When ZrGe2SiO8 (space group P3m1, no. 156) is calculated with PBEsol, the electron effective mass m* is 0.52 mₑ.
When cubic perovskite AlLaO3 is calculated with LDA, the calculated electronic band gap is 3.49 eV. In the lab, AlLaO3 (amorphous) shows a band gap of 5.6 eV.
When Ca2LaTaO6 (space group Pmm2, no. 25) is calculated with PBEsol, the minimum optical phonon frequency ω_min at the Γ point (imaginary modes negative) is -145.3 cm-1.
When WVS2Te2 (space group P3m1, no. 156) (+3% biaxial strain in the (0001) plane) is calculated with LDA, the magnetic moment per atom is 0.10 μB per atom.
When an isolated sheet of PbHgSe2 (-0.75% biaxial strain in its plane) is calculated with PBEsol, the calculated direct gap Eg,dir is 0.437 eV.
We ran PBE on Cu2AuIn (space group F-43m, no. 216) (at 16 GPa) and found that its N(E) within ~0.2 eV of EF is 0.246 states/eV per atom and its mean carrier speed at the Fermi energy is 13.28 10⁵ m/s.
When ordered Sn0.25Si0.75 (space group P-4m2, no. 115) (-1.5% biaxial strain in the (001) plane) is calculated with LDA (remark: without LO-TO splitting), the highest optical phonon frequency at Γ is 472 cm-1.
When Ca2CoO3F (space group Cmme, no. 67) is calculated with PBE+U, the heat of formation is -2.75 eV/atom.